Computed values

[r2SCAN+rVV10] AgTe2I (space group #5): formation energy = -0.07 eV/atom
[GGA-PBE] AlCrO2(OH)2 (space group Pc): density = 3.56 g/cm³, energy above competing phases = 11 meV/atom, cohesive energy = 5.02 eV/atom
[r2SCAN+D4] NH4IO3 (space group #160): density = 3.42 g/cm³, energy above competing phases = 247 meV/atom; vs experimental value: NH4IO3 (Pna21): density 3.42 g/cm³ (298 K)
[r2SCAN+U] LiCdVF6 (space group #163), element: Li: mean binding energy of the Li = 4.17 eV per atom, mean voltage for removing all the Li = 4.17 V, swelling with the Li, against the emptied crystal = 0.4 %, energy above rivals with all the Li removed = -17 meV per atom, mean voltage of taking out all its Li = 4.17 V
[r²SCAN] K2Os3O8 (space group #12): density = 6.85 g/cm³, energy above competing phases = 83 meV/atom, cohesive energy = 5.05 eV/atom
[r²SCAN] NiMnSe2 (space group #51): formation energy = -0.60 eV/atom
[r2SCAN+U+rVV10] NaVMoCl6 (space group #149): density = 2.86 g/cm³
[GGA-PBE] CuCr2S4 (space group #12): density = 4.37 g/cm³, energy above competing phases = 84 meV/atom, cohesive energy = 3.99 eV/atom, states at Fermi level = 0.61 per eV per atom
[r2SCAN+rVV10] Tl2NiF4 (space group I4/mmm): net magnetic moment = 0.00 μB/atom
[HSE] SrBeSi2N4 (space group #190): theoretical least direct gap = 4.21 eV
[r2SCAN+rVV10] Ag2SnCl6 (space group #163): net magnetic moment = 0.00 μB/atom
[HSE] Ba2HOCl (space group #67): theoretical band gap = 4.53 eV
[r2SCAN+U+rVV10] FeThI5Br (space group #1): volume = 39.3 Å³/atom
[r²SCAN] YNi4Hg (space group #216): theoretical band gap = 0.00 eV
[r²SCAN] Lu2FeGa8 (space group #123): theoretical band gap = 0.00 eV
[r²SCAN] ThCr2Si2-type SrPd2Sb2 (space group I4/mmm): density = 7.59 g/cm³, energy above competing phases = 12 meV/atom, cohesive energy = 3.83 eV/atom, states at Fermi level = 0.36 per eV per atom
[HSE] Hf4Nb2O13 (space group #46): theoretical band gap = 3.56 eV
[LAK] KAlSi (space group P63/mmc): volume = 28.2 Å³/atom
[HSEsol] Li2BeCl4 (space group #121): theoretical least direct gap = 7.38 eV, density = 1.73 g/cm³
[the Bethe-Salpeter equation (on r2SCAN's bands)] Tl2SnF6 (space group #164), gap: HSE06: binding energy of the lowest singlet exciton by the Bethe-Salpeter equation = 0.849 eV, height of the first bright exciton above the lowest singlet = 0.000 meV, total oscillator strength of the first bright exciton = 7.76 per nm³, best-polarised oscillator strength of the first bright exciton = 11.6 per nm³
[HSE] hexagonal CaH2: theoretical band gap = 1.52 eV
[r2SCAN+U] V5F12 (space group C2/m): energy above competing phases = 25 meV/atom
[r²SCAN] Be6B2Se9 (space group #157): volume = 17.3 Å³/atom
[r2SCAN+U] BaCo4TcO7 (space group #216): volume = 12.6 Å³/atom
[r2SCAN+U] MnFeRe2O8 (space group P-1): density = 7.61 g/cm³
[vdW-DF3-opt2] Ca2IrAlP2 (space group #72): formation energy = -0.78 eV/atom
[r²SCAN] NaLiAu2Ge2 (space group Imm2): density = 8.28 g/cm³, energy above competing phases = 7 meV/atom, cohesive energy = 3.22 eV/atom, states at Fermi level = 0.25 per eV per atom
[r²SCAN] NaGeOsO5 (space group #15): theoretical least direct gap = 1.13 eV
[r²SCAN] Y2CoAl4Si2 (space group #139): bulk modulus = 102 GPa
[r²SCAN] ScBeC2 (space group #129): formation energy = -0.30 eV/atom
[vdW-DF3-opt2] GeSb2As2Te4 (space group #156): formation energy = -0.04 eV/atom
[r²SCAN] NpVB4 (space group #55): volume = 10.2 Å³/atom